Calculations on Ba4Hf3PoO12 (R-3) with a calculation of effective masses (r²SCAN on HSE06's structure, without spin-orbit coupling) yield an average hole effective mass (r2SCAN) of 1.50 m_e, an electron density-of-states effective mass of 2.34 m_e, a lightest principal electron mass of 1.05 m_e, a maximum directional electron effective mass of 19.53 m_e, a CB to CB+1 separation ΔE at the CBM k-point of 0.08 eV and a hole density-of-states effective mass of 1.29 m_e.

With a calculation of effective masses (r²SCAN on HSE06's structure, without spin-orbit coupling), we obtain for K2NiF4-type Ca2GeO4 an average hole effective mass (r2SCAN) of 1.42 m_e, an electron density-of-states effective mass of 0.45 m_e, a lightest principal electron mass of 0.40 m_e, a maximum directional electron effective mass of 0.62 m_e, a CB to CB+1 separation ΔE at the CBM k-point of 1.45 eV and a hole density-of-states effective mass of 2.99 m_e.

Calculations on the yttrium cadmium gallium sulfide YCd2GaS4 (P-3m1, no. 164) with a calculation of effective masses (r²SCAN on HSE06's structure, without spin-orbit coupling) yield an average hole effective mass (r2SCAN) of 0.93 m_e, an electron density-of-states effective mass of 0.25 m_e, a lightest principal electron mass of 0.20 m_e, a maximum directional electron effective mass of 0.43 m_e, a CB to CB+1 separation ΔE at the CBM k-point of 1.50 eV and a hole density-of-states effective mass of 3.65 m_e.

With a calculation of effective masses (r²SCAN on HSE06's structure, without spin-orbit coupling), we obtain for Sr2AlSbO6 (Fm-3m) an average hole effective mass (r2SCAN) of 1.71 m_e, an electron density-of-states effective mass of 0.33 m_e, a lightest principal electron mass of 0.34 m_e, a maximum directional electron effective mass of 0.34 m_e, a CB to CB+1 separation ΔE at the CBM k-point of 2.84 eV and a hole density-of-states effective mass of 4.84 m_e.